With HSE06, we obtain for the Mo_In defect in bixbyite indium(III) oxide (#206) (charge +1, spin 1, on the In site with 6 O at a mean 2.19 Å, about C2 symmetry, nucleus: Mo with 6 O at 2.01 to 2.16 Å, part of the defect and with the most spin) (remark: transition-metal guests' couplings missed their lab check; the orbital term is left out, and may be large) an A_iso(⁹⁵Mo) of 84.9 MHz and an anisotropic ⁹⁵Mo hyperfine constant b (A∥ = a + 2b) of -9.66 MHz.

With HSE06, we obtain for Mo on Ti's site in tetragonal SrTiO3 (I4/mcm) (charge +1, spin 1/2, about C1 symmetry, nucleus: Mo with 6 O at 1.86 to 2.02 Å, part of the defect and with the most spin) (remark: transition-metal guests' couplings missed their lab check; some of the distortion may be the host's own; the orbital term is left out, and may be large) an A_iso(⁹⁵Mo) of 86.4 MHz and an anisotropic ⁹⁵Mo hyperfine constant b (A∥ = a + 2b) of 32.0 MHz.